Calculated properties

Task: estimate the PBE0-D3(BJ) on r2SCAN+rVV10 geometries result for one Xe atom in a-C:H network whose H atomic fraction is 36% (represented by C₉₆H₅₄) (remark: not checked against measurements; the glass is a bond-switching model).
Answer: E(host + gas) − E(host) − E(free gas) at the most stable site (median of 5 cells) -0.25 eV

Task: estimate the r2SCAN+rVV10 result for (Mg_Zn, V_O) defect pair at the 180° domain wall parallel to (213̄0) in hexagonal wurtzite ZnO (an IDB* with a kink every 2½ cells, whose step moves those kinks, charge 0, defect at (0.333, 0.667, 0) and (0.333, 0.667, -0.5) of the non-polar parent's cell, one defect per 89 Å² of wall) (remark: not checked against measurements).
Answer: defect–domain-wall binding energy (positive = attractive) 0.097 eV and magnitude of ΔE between the domains on either side of the wall 0.477 eV

Q: What does r2SCAN+rVV10//rev-vdW-DF2 give for CH₃CHCH₂* dissociation to CH₃CHCH* + H* at the (0001) surface of ruthenium (remark: the same calculation in rev-vdW-DF2 missed its lab check)?
A: The transition-state energy relative to the adsorbed reactant is 0.24 eV and the energy of the activated complex relative to the reactant in the gas phase is -1.50 eV.

Q: What does PBEsol ΔSCF on r2SCAN+rVV10 geometries give for a surface Ru atom (bonded to 6 Al and 4 Ru, and to 2 C of the adsorbate; 0.1 Å above the adsorbate-free surface's top heavy atom) beside intact adsorbed acetylacetone (enol) on bare, unpassivated (110) RuAl (coverage 1.00 per nm²) (remark: its lab check passed, but had no case like this; its calibration, in a metal, may not carry over)?
A: The Ru 3d5/2 BE (vs. EF, one-point calibration to experiment) is 278.88 eV.

Task: estimate the r2SCAN on r2SCAN+rVV10 geometries result for the reaction Si-C + H2O → Si-OH + H-C of one molecule with one Si-C bond in amorphous SiCN:H dielectric whose H atomic fraction is 21% (represented by Si₄₆N₃₂C₂₆H₂₈) (at one 1.91 Å bond picked for a low product, with the attacked Si bonded to 2 N and 2 C, and the leaving C to 1 H and 3 Si at angles of 84°, 114° and 122° to the bond) (remark: not checked against measurements; the glass is a bond-switching model; this glass's gap and easiest reactions may be those of defects).
Answer: insertion energy of the intact molecule from the gas phase to a site beside the bond in the empty glass -0.48 eV

Q: What does HSE06 give for P_O in MgO (magnesium oxide) (Fm3̄m) (charge +2, spin 1/2, about C2 symmetry, nucleus: O with 1 P at 1.74 Å and 4 Mg at 2.07 to 2.26 Å, 1.74 Å from the atom with the most spin) (remark: this charge is never the stable one)?
A: The oxygen-17 hyperfine interaction tensor eigenvalue closest to zero is 4.64 MHz, the ¹⁷O HFC principal value Aii (second largest in magnitude) is 5.69 MHz, the largest-magnitude principal value of the ¹⁷O hyperfine tensor is -17.9 MHz and the core spin-polarisation contribution to A_iso(¹⁷O) is 5.35 MHz.

Q: What does CCSD(T)//ωB97X-D3(BJ) give for the gas-phase dissociative electron attachment e⁻ + InMe(OMe) → In(OMe) + CH3⁻ (remark: not checked against measurements)?
A: The 0 K thermochemical threshold energy is 0.54 eV.

Q: What does PBE0-D3(BJ)/SMD//B3LYP-D4 give for the aqueous cleavage of the Si-O bond of Si(CH3)3-OSi(OH)3 (a cluster model of a silylated oxide or low-k film) by H2O2 (keeping its O-O bond) (3 further explicit waters, etchant at 1 mol/L, associative path) (remark: this method missed its lab check)?
A: The free energy of activation ΔG_act (25 °C, max. rise from reactants or any prior minimum) is 138.1 kJ mol⁻¹ and the log10 of the pseudo-first-order Eyring rate constant per bond in s⁻¹ at 25 °C and 1 mol/L etchant is -11.4.

Task: estimate the r2SCAN-D4//ωB97X-D3(BJ) result for gaseous RuFCl3⁺ (doublet, cation of: trichlorofluororuthenium).
Answer: ΔEel(doublet → quartet) 0.09 eV

Q: What does rev-vdW-DF2 give for the reaction SiCl₃CH₃* → CH₃* + SiCl₃* on Ni-terminated δ-Ni₂Si(100) (axes b < a < c)?
A: The carbon-silicon distance in the activated complex (bond being broken) is 2.23 Å, the rigid-slab imaginary frequency at the first-order saddle point, given as a positive number is 110 cm⁻¹, the net adsorbate charge at the transition state from Bader analysis is -0.22 e and the ZPE correction to Ea,fwd is -0.04 eV.

Task: estimate the scalar-relativistic MP2 result for an isolated pair of neutral Ir and Pt atoms (lowest electronic state found, classical scattering by the repulsive part of the potential, by centre-of-mass energy) (remark: not checked against measurements; less sure, as one determinant describes the pair poorly; far from CCSD(T), as second order isn't enough).
Answer: momentum transfer cross-section σmt at a collision energy of 100 eV 5.40 Å² and momentum transfer cross-section σmt at a collision energy of 300 eV 3.70 Å²

Q: What does scalar-relativistic Hartree-Fock give for the Ca–Hg pair (neutral atoms, isolated) (lowest electronic state found, relative to the separate atoms) (remark: not checked against measurements)?
A: The V(r = 0.7 Å) is 723.5 eV, the V(r = 0.8 Å) is 433.3 eV, the V(r = 0.9 Å) is 270.1 eV, the V(r = 1 Å) is 174.8 eV, the V(r = 1.1 Å) is 116.3 eV and the V(r = 1.2 Å) is 79.12 eV.